DFT results

tetragonal LiUN$_2$(001) slab [I4$_1$/amd, tetragonal], 11.0 Å film
functional: PBEsol
work function: 1.81 eV

monoclinic CoRuP$_2$(001) slab [P2$_1$/m, monoclinic], 5.8 Å film
functional: HSE06
work function: 5.52 eV

Cr2B [Fddd], (010) surface, 3.6 Å film
functional: PBEsol
work function: 4.18 eV
lab value: Cr2B (Fddd): work function = 2.46 eV (extrapolated to 0 K from linear high-temperature dependence)

rhombohedral NbBSe [R$\bar{3}$m, rhombohedral], 2D form, 2 layers
functional: vdW-DF-C09
work function: 5.08 eV